Simulation summary

- AlCuLi$_{6}$ (space group P$\bar{6}$m2): PBEsol elastic constant C33 65.14 GPa, elastic constant C44 7.35 GPa, Poisson's ratio (Hill average) 0.352
- orthorhombic cobalt ditelluride (space group Pnnm), nickel dopant on a cobalt site, with 12.5% nickel: PBE density of states within about 0.4 eV of the Fermi level 0.739 states/eV per atom, largest spin moment on one atom 0.003 μB
- sodium iron arsenide (space group P4/nmm), (100) slab, d$_{slab}$ = 9.7 Å: PBEsol (remark: doubtful) density of states within about 0.2 eV of the Fermi level 0.914 states/eV per atom
- W$_{2}$S$_{3}$Se (space group Cm), two-dimensional (2D) nanosheet, 1 monolayer: PBEsol calculated band gap 1.9 eV